{"formula": "TaTi2IrO8", "sg": "Pmmm", "xc": "DFT-PBEsol", "formation energy from the elements [eV per atom]": -2.49}
{"formula": "HfZrS4", "case": "free-standing 2D crystal, biaxial in-plane strain ε = +3%", "xc": "hybrid DFT (HSE06)", "conduction band minimum below the vacuum level [eV]": 4.85}
{"formula": "CdAlS2F", "sg": "P4/mmm", "xc": "revPBE", "formation energy from the elements [eV per atom]": -1.09}
{"formula": "BiSbSeTe2", "case": "free-standing 2D crystal, uniaxial ΔL/L_0 = +3% along the in-plane direction orthogonal to a shortest lattice vector", "xc": "PET-OMat-S (machine-learned potential)", "E_strain [meV per atom]": 4.327, "σ_2D (uniaxial, tensile positive) [N/m]": 1.446}
{"formula": "In2Al4NP5", "sg": "Cm", "case": "+0.75% strain applied along the [100] axis", "xc": "AM05", "calculated energy band gap [eV]": 0.00}
{"formula": "Ir2CoAl3", "sg": "C2/m", "case": "-1.2% strain applied along the [010] axis", "xc": "DFT-PBEsol", "net magnetization [μB/atom]": 0.04}
{"formula": "W2Hf2S7Se", "sg": "Pm", "case": "in the W2Mo2S7Se lattice", "xc": "DFT-PBE", "density of states N(E) averaged over approximately E_F ± 0.4 eV [states/eV per atom]": 0.487}
{"formula": "ZnSe", "sg": "F-43m", "case": "in the ZnS lattice", "experimental value": "unstrained ZnSe (wurtzite, P63mc): band gap = 2.8 eV", "xc": "GW (G0W0@PBE)", "calculated energy band gap [eV]": 3.17}
{"formula": "AlP", "sg": "Pa-3", "experimental value": "AlP (F-43m): smallest direct gap = 3.6 eV (298 K, at zone centre)", "xc": "r2SCAN+D3(BJ)", "calculated lowest direct bandgap [eV]": 1.549}
{"formula": "Hf2TiO6", "sg": "Immm", "xc": "rSCAN", "remark": "doubtful", "harmonic mean of the directional hole effective masses [m_0]": 0.665}
{"formula": "MnNi", "sg": "Amm2", "xc": "optB88-vdW", "remark": "doubtful: the average over energy may be far from the value at the Fermi level itself, and can even change the other way", "density of states N(E) averaged over approximately E_F ± 0.4 eV [states/eV per atom]": 1.283}
{"formula": "V2NbMoO8", "sg": "Cmmm", "case": "under uniaxial strain of +1.6% in the [001] direction, other dimensions fixed", "xc": "DFT-PBEsol", "average nearest-neighbor distance [Å]": 1.954, "minimum distance from V to its nearest neighbors [Å]": 1.943, "maximum first-shell bond length around vanadium [Å]": 1.972}